According to r2SCAN, ZrTi₈O₆(101) surface [P2/m] has an E_surf of 1.68 J/m2.